Calculated properties

Formula; Space group; Case; Functional; Volume [Å3/atom]
monoclinic MgCu2GeTeSe3; Cm; -; DFT (r2SCAN); 24.0
cubic Ba2AlNbO6; Fm-3m; at 1.5 GPa; DFT (LDA); 12.2
CuAgCdGeS2Te2; P1; -; MACE-MPA-0 (machine-learned potential); 26.4
tetragonal Ba2GaTaO6; P4/mmm; -; SCAN+rVV10; 13.1
monoclinic In2AlPSb2; Cm; at 4 GPa; DFT (LDA); 27.0
trigonal In3NAs2; P3m1; -; SG4; 23.5
rhombohedral LiNO3; R-3c; -; SevenNet-l3i5 (machine-learned potential); 10.0
trigonal Cs3FCl2; P-3m1; -; DFT (r2SCAN); 36.8
cubic Rh3Al; Pm-3m; -; HSEsol+SOC; 13.2
monoclinic AgCuIn2Se2Te2; C2; -; DFT-PBEsol; 28.4
hexagonal Ca3SeC3; P-6m2; under uniaxial strain of -0.75% in the [0001] direction; rev-vdW-DF2; 18.8
orthorhombic In3AlSbP3; Pmm2; -; DFT (LDA); 25.6